Calculated properties

We ran PBEsol on HSE06 geometries on Be_Si-Al_Si in 4H-silicon carbide (P6₃mc, hexagonal) (4H polytype, charge 0, spin 1/2, on the hexagonal site of Si and the quasi-cubic site of Si, about Cs symmetry, nucleus: Si with 4 C at 1.87 to 1.91 Å, 1.87 Å from the atom with the most spin, mean of 2 alike) (remark: the ground state is unsure; a mean over unlike nuclei or directions; may be spin-contaminated; the isotropic part lacks core polarization) and found that its ²⁹Si isotropic hf coupling (A_xx + A_yy + A_zz)/3 is 10.0 MHz and its ²⁹Si anisotropic hyperfine parameter b (with A∥ = a + 2b) is -0.30 MHz.
We ran DD-PBE0 on HSE06 geometries on Crᵢ-Au_Si in diamond cubic silicon (Fd-3m, cubic) (charge +1, spin 1, about C3v symmetry, nucleus: Si with 4 Si at 2.36 Å, 6.1 Å from the atom with the most spin, mean of 6 alike) (remark: may be spin-contaminated; the isotropic part lacks core polarization) and found that its ²⁹Si isotropic hf coupling (A_xx + A_yy + A_zz)/3 is 6.47 MHz and its ²⁹Si anisotropic hyperfine parameter b (with A∥ = a + 2b) is 1.47 MHz.